Task: estimate the MACE-MPA-0 (machine-learned potential) result for CrNi3 in Pmmn (remark: not the ground state).
Answer: formation enthalpy -0.01 eV per atom

Q: What does SevenNet-0 (machine-learned potential) give for WSiGe in Pmmn, no. 59 (2 + 2 superlattice)?
A: The formation enthalpy is -0.21 eV per atom.

Q: What does PET-OMat-S (machine-learned potential) give for Zn3Mg3S2Se4 in P-4m2, no. 115 (1 + 1 superlattice)?
A: The formation enthalpy is -1.01 eV per atom.

Q: What does MACE-MPA-0 (machine-learned potential) give for Mn3Fe3SnGe in P3m1 (2 + 2 superlattice)?
A: The formation enthalpy is 0.03 eV per atom.

Task: estimate the PET-OMat-S (machine-learned potential) result for Sn2NiFeTi2 in P-4m2, no. 115 (2 + 2 superlattice).
Answer: formation enthalpy -0.32 eV per atom

Q: What does LDA give for Pb4GeCSn2 in P-4m2 (2 + 2 superlattice) (remark: doubtful: it relaxed to a cell whose proportions differ from the given one's by over 8%)?
A: The formation enthalpy is 0.65 eV per atom.

Task: estimate the PBE+D3(BJ) result for an isolated sheet of BiSbSeTe2.
Answer: formation enthalpy -0.16 eV per atom

Q: What does PBEsol give for Pb3CdSe2S2 in R3m (2 + 2 superlattice)?
A: The formation enthalpy is -0.52 eV per atom.

Q: What does PBE give for Hf2NbWO8 in P1 (1 + 1 superlattice)?
A: The formation enthalpy is -2.76 eV per atom.

Q: What does vdW-DF-cx give for W4AlTi in Cmme, no. 67 (2 + 2 superlattice) (remark: doubtful: it includes the strain energy of another functional's geometry)?
A: The formation enthalpy is 0.00 eV per atom.

Task: estimate the PET-OMat-S (machine-learned potential) result for PbAg in P4/mmm, no. 123 (3 + 3 superlattice) (remark: doubtful: it relaxed to a cell whose proportions differ from the given one's by over 8%).
Answer: formation enthalpy 0.03 eV per atom

Q: What does PBEsol give for Li2InSb in P4/mmm?
A: The formation enthalpy is -0.36 eV per atom.

Task: estimate the LDA result for Hf3CN in R32 (remark: doubtful: it includes the strain energy of another functional's geometry).
Answer: formation enthalpy -1.24 eV per atom

Task: estimate the vdW-DF-C09 result for NiCoGeSi in Pm, no. 6 (remark: doubtful: it includes the strain energy of another functional's geometry).
Answer: formation enthalpy -0.42 eV per atom

Q: What does MACE-MPA-0 (machine-learned potential) give for Zn2NiPt in Pmmm, no. 47?
A: The formation enthalpy is -0.40 eV per atom.

Task: estimate the PET-MAD-S 1.6 (machine-learned potential) result for Al2NP in P3m1, no. 156.
Answer: formation enthalpy -0.82 eV per atom

Q: What does MACE-MPA-0+D3(BJ) (machine-learned potential) give for an isolated sheet of BiSbSTe2?
A: The formation enthalpy is -0.20 eV per atom.

Q: What does PBE+D3 give for Bi4O4TeS in P4/mmm, no. 123 (1 + 1 superlattice) (remark: doubtful: it includes the strain energy of another functional's geometry)?
A: The formation enthalpy is -0.95 eV per atom.

Q: What does PBE give for NbTaO4F2 in P4/mmm, no. 123 (1 + 1 superlattice)?
A: The formation enthalpy is -2.86 eV per atom.

Q: What does PET-OMat-S (machine-learned potential) give for Ni2Co2SiGe3 in Pm, no. 6 (1 + 1 superlattice)?
A: The formation enthalpy is -0.31 eV per atom.

Task: estimate the PBE result for Cd2ZnMgO4 in Pm, no. 6 (2 + 2 superlattice).
Answer: formation enthalpy -1.51 eV per atom

Task: estimate the r2SCAN result for PtPdGeSi in Pm, no. 6 (2 + 2 superlattice) (remark: doubtful: it includes the strain energy of another functional's geometry).
Answer: formation enthalpy -0.52 eV per atom

Task: estimate the LDA result for Au2PtPd in P-6m2, no. 187 (4 + 4 superlattice).
Answer: formation enthalpy 0.01 eV per atom

Task: estimate the SevenNet-0+D3(BJ) (machine-learned potential) result for ZnSnO3 in R3m.
Answer: formation enthalpy -1.51 eV per atom